Calculated properties

Formula  System  Method  Remark  Work function φ [eV]  measured
WP (tungsten phosphide)  (11-20) film, ca. 10 Å thick  WC  -  4.8  -
rutile vanadium dioxide  (100) face, 11.4 Å thick  GGA-PBE  doubtful  5.5  VO2 (P21/c): work function = 4.81 eV